Calculated properties

Ba3Bi2Ca3In (P-62m) by r²SCAN → atomic volume 39.0 Å^3/atom
Fe2CrO3F3 (R-3) by r2SCAN+U → atomic volume 11.5 Å^3/atom
B2CaH8 (I4/m) by r²SCAN → ρ_calc 1.12 g cm⁻³, cohesive energy 3.34 eV atom⁻¹ [experiment: B2CaH8 (phase not stated): density = 1.069 g/cm³]
scheelite-type NaIO4 (I41/a) by r2SCAN+rVV10 → theoretical energy band gap 2.58 eV
Pb5PdRb2 (Cmcm) by r2SCAN+rVV10 → total magnetic moment per atom 0.00 μB/atom
GdO3PdRb (C2/m) by r²SCAN → largest local moment 6.85 Bohr magnetons, magnetisation μ0M 0.00 T, energy of the lowest non-ferromagnetic order relative to the ferromagnetic state -2 meV per magnetic atom
FePS (P21/c) by r2SCAN, from the elastic constants → polycrystalline longitudinal sound velocity 8.56 km s⁻¹, vt (polycrystal) 5.45 km s⁻¹, θD from the elastic constants Cij 755 K
H6IrNaRb2 (Fm-3m) by r2SCAN+rVV10 → atomic volume 14.0 Å^3/atom
Cr2O8PaW (P2) by r²SCAN → largest local moment 2.39 Bohr magnetons, magnetisation μ0M 0.00 T, energy of the lowest non-ferromagnetic order relative to the ferromagnetic state -10 meV per magnetic atom
BaF2SSr (P3m1) by HSE06 → energy above the convex hull of competing phases 45 meV per atom
K2O3Si (Cmcm) by r2SCAN+rVV10 → bulk modulus K 55 GPa
orthorhombic F3Lu by HSE06 → theoretical direct gap Eg^dir 10.02 eV
In2O3 (Pbcn) by r2SCAN+rVV10 → ρ_calc 7.54 g cm⁻³, energy above the convex hull of competing phases 29 meV per atom, cohesive energy 4.65 eV atom⁻¹ [experiment: In2O3 (Ia-3): cohesive energy = 4.49 eV per atom; In2O3 (cubic, Tl2O3 type, Ia-3): density = 7.143 g/cm³]
GdNaO2 (I41/amd) by PBE → bulk modulus K 92 GPa
O3RaTi (Pma2) by r2SCANh → total magnetic moment per atom 0.00 μB/atom
Li7N2F (C2) by HSE06 → ΔEf -0.86 eV atom⁻¹
ScIr2Al (Fm-3m) by r²SCAN → ΔEf -1.09 eV atom⁻¹
RhSb2 (P21/c) by HSE06 → theoretical energy band gap 0.11 eV
Br6Rb2Th (I4/m), substrate: Si(001) by r2SCAN+rVV10 → ε_misfit on Si(001) (best simple lattice match) 1.0 %, lattice mismatch strain on Si(001) (best symmetry-preserving match) 1.0 %, lattice mismatch strain with Si(001) for the best simple match that retains symmetry 1.0 %, minimum matching area on Si(001) within 2% lattice mismatch 59 Å², strain energy on Si(001) 0.5 meV per atom
MgSc2S4 (Fd-3m), no spin by PBE → ρ_calc 2.63 g cm⁻³, cohesive energy 4.94 eV atom⁻¹
Cl6FeMnRb (F-43m) by r2SCAN+U+rVV10 → total magnetic moment per atom 0.00 μB/atom
RbBi (P21/c) by r2SCAN+rVV10 → ρ_calc 5.53 g cm⁻³, energy above the convex hull of competing phases -26 meV per atom, cohesive energy 2.17 eV atom⁻¹
CsFe2F6 (Imma) by r2SCAN+U → total magnetic moment per atom 0.00 μB/atom
La2NiO6V (P21/c) by r²SCAN → ρ_calc 6.77 g cm⁻³, energy above the convex hull of competing phases 24 meV per atom, cohesive energy 6.41 eV atom⁻¹
Cs12Ag6F19 (P-1) by r²SCAN (remark: the magnetic order is undecided) → total magnetic moment per atom 0.03 μB/atom
CsBaBr3 (Pnma) by r2SCAN+rVV10 → atomic volume 39.2 Å^3/atom
TlMnTe2 (R-3m) by r²SCAN → energy above the convex hull of competing phases -3 meV per atom, Fermi-level density of states 0.40 per eV per atom
F6LiNb (R-3) by r²SCAN → atomic volume 13.4 Å^3/atom
CsCl-type BrCs by r2SCAN+rVV10 → bulk modulus K 18 GPa [experiment: bulk modulus = 16 GPa (cubic, polycrystal, 293 K)]
NaS2Zr (R-3m) by rev-vdW-DF2 → ρ_calc 3.78 g cm⁻³, Fermi-level density of states 0.378 per eV per atom
Br4Cs2Pd (C2/m) by r²SCAN → ΔEf -1.36 eV atom⁻¹
Eu3Ga4Si2 (P-62m) by r²SCAN → largest local moment 6.81 Bohr magnetons, magnetisation μ0M 0.40 T, absolute spin polarisation at the Fermi level 9 %, energy of the lowest non-ferromagnetic order relative to the ferromagnetic state -3 meV per magnetic atom